{"formula": "ordered Sn0.2Ge0.1Si0.7", "sg": "Cm, No. 8", "case": "+1% biaxial strain in the (010) plane", "xc": "HSE06@PBE", "calculated minimum direct band gap [eV]": 1.101}
{"formula": "Sc2InGaO6", "sg": "P1", "case": "P1 order with 57% unlike pairs", "xc": "vdW-DF-cx", "remark": "doubtful: it includes the strain energy of another functional's geometry", "configurational energy relative to the ordered Cm structure containing 29% unlike pairs [meV per atom]": -5.141}
{"formula": "GaAgLa2", "sg": "P4/mmm, No. 123", "case": "at 6 GPa", "xc": "PW91", "DOS within ~0.2 eV of E_F [states/eV per atom]": 0.857}
{"formula": "SnPbO2", "sg": "P4mm, No. 99", "case": "+1.5% uniaxial strain along [110]", "xc": "rev-vdW-DF2", "volume per atom [Å3/atom]": 19.1}
{"formula": "ordered ZnS0.25Se0.5Te0.25", "sg": "Pmm2, No. 25", "case": "+2% uniaxial strain along [100]", "xc": "vdW-DF-cx", "volume per atom [Å3/atom]": 23.3}
{"formula": "WTiO5", "sg": "Pmc21, No. 26", "xc": "SevenNet-0 (machine-learned potential)", "Hill-averaged shear modulus G_H [GPa]": 15.80, "Young's modulus E in the Hill approximation [GPa]": 34.99, "ν_H": 0.107, "isotropic aggregate V_P [km/s]": 2.876, "transverse acoustic velocity v_T in polycrystalline form [km/s]": 1.907, "elastic-constant Debye temperature T_D [K]": 241.5}
{"formula": "2H-Si0.5Ge0.5", "case": "+2.4% biaxial strain in the (11-20) plane", "xc": "DFT (PBEsol)", "cell parameter a [angstrom]": 3.975, "c [angstrom]": 6.617, "ρ [g cm⁻³]": 3.759, "average nearest-neighbor distance ⟨d_NN⟩ [angstrom]": 2.419, "shortest center-to-vertex distance in the Ge coordination polyhedron [angstrom]": 2.419, "longest Ge bond length in the first coordination shell [angstrom]": 2.465}
{"formula": "PbHf", "sg": "Pm-3m, No. 221", "xc": "CHGNet 0.3.0 (machine-learned potential)", "volume per atom [Å3/atom]": 23.5}